ZnIn2SnO6 (R3) was studied in r2SCAN+rVV10, where its energy change ΔE on sulphurisation with H₂S equals -0.94 eV per H₂S. Within DFT-r2SCAN, double perovskite lanthanum magnesium titanate is found to have an energy change ΔE on sulphurisation with H₂S of -0.10 eV per H₂S. tetragonal Ag₆GeO₄(SO₄) (I4₁/amd) was studied in DFT-r2SCAN, where its energy change ΔE on sulphurisation with H₂S equals -3.85 eV per H₂S. orthorhombic Ti₃Sn₇O₂₀ (Cmmm) was studied in DFT-r2SCAN, where its energy change ΔE on sulphurisation with H₂S equals -0.15 eV per H₂S.